First-principles data

formula  case  functional  remark  result
Zr single atom + 2 V_S (adjacent, both top layer) in free-standing 1H-MoS₂ monolayer  adatom arriving from the upper side, at its relaxed position, 79-atom periodic layer  HSE06+rVV10 on r2SCAN+rVV10 geometries  -  HOMO level, with the atom-side vacuum level as zero -5.85 eV; energy of the lowest unoccupied state referenced to the atom-side vacuum level -4.39 eV
one Fe atom on free-standing monolayer 1H-WS2 with one W vacancy  where it lands, in a periodic sheet of 80 atoms  HSE06+rVV10 on r2SCAN+rVV10 geometries  -  HOMO level, with the atom-side vacuum level as zero -6.18 eV; energy of the lowest unoccupied state referenced to the atom-side vacuum level -4.91 eV
one Mn atom on free-standing monolayer 1H-MoTe2 with one Te vacancy in the upper face  where it lands from above, in a periodic sheet of 62 atoms  r2SCAN+rVV10  -  HOMO level, with the atom-side vacuum level as zero -4.97 eV; energy of the lowest unoccupied state referenced to the atom-side vacuum level -3.96 eV
Mo adatom on a free-standing 1H-WSe₂ monolayer with a V_Se2 column vacancy (top and bottom Se of the same column missing)  adsorption configuration, supercell of 79 atoms excluding the adatom  r2SCAN+rVV10  -  HOMO level, with the atom-side vacuum level as zero -4.80 eV; energy of the lowest unoccupied state referenced to the atom-side vacuum level -3.97 eV
free-standing monolayer 1H-MoS2 with O in place of both S atoms of one column  laterally periodic 81-atom layer  r2SCAN+rVV10  -  highest occupied level relative to vacuum -6.11 eV; lowest unoccupied eigenvalue aligned to the vacuum level -4.48 eV
single Mg atom on freestanding pristine monolayer 1H-MoTe₂  adsorption configuration, supercell of 63 atoms excluding the adatom  r2SCAN+rVV10  -  HOMO level, with the atom-side vacuum level as zero -4.38 eV; energy of the lowest unoccupied state referenced to the atom-side vacuum level -3.83 eV
one Au atom on free-standing monolayer 1H-WS2 with one W vacancy  where it lands, in a periodic sheet of 80 atoms  r2SCAN+rVV10  -  HOMO level, with the atom-side vacuum level as zero -5.33 eV; energy of the lowest unoccupied state referenced to the atom-side vacuum level -4.85 eV
isolated Li atom on suspended defect-free single-layer 2H-MoS₂, strained 2% biaxially in tension  adsorption configuration, supercell of 81 atoms excluding the adatom  HSE06+rVV10 on r2SCAN+rVV10 geometries  the spin state depends on the k-mesh  HOMO level, with the atom-side vacuum level as zero -4.48 eV; energy of the lowest unoccupied state referenced to the atom-side vacuum level -4.17 eV
one Rh atom on free-standing intact monolayer h-BN under 2% biaxial tension  adsorption configuration, supercell of 72 atoms excluding the adatom  HSE06+rVV10 on r2SCAN+rVV10 geometries  -  HOMO level, with the atom-side vacuum level as zero -5.02 eV; energy of the lowest unoccupied state referenced to the atom-side vacuum level -2.43 eV
single Ti atom on defective monolayer h-BN (free-standing, 4-atom vacancy: one N and its three first neighbours)  adsorption configuration, supercell of 68 atoms excluding the adatom  r2SCAN+rVV10  -  HOMO level, with the atom-side vacuum level as zero -5.86 eV; energy of the lowest unoccupied state referenced to the atom-side vacuum level -4.94 eV
one Ag atom on a free-standing 1H-MoS₂ monolayer with an S tetravacancy, two adjacent sites vacant in both the top and bottom faces  adsorption configuration, supercell of 77 atoms excluding the adatom  HSE06+rVV10 on r2SCAN+rVV10 geometries  -  HOMO level, with the atom-side vacuum level as zero -5.82 eV; energy of the lowest unoccupied state referenced to the atom-side vacuum level -4.74 eV
single Mn atom on unsupported 1H-phase MoSe₂ monolayer with one substitutional O at an upper-face Se site  adatom arriving from the upper side, at its relaxed position, 81-atom periodic layer  HSE06+rVV10 on r2SCAN+rVV10 geometries  -  HOMO level, with the atom-side vacuum level as zero -4.53 eV; energy of the lowest unoccupied state referenced to the atom-side vacuum level -3.85 eV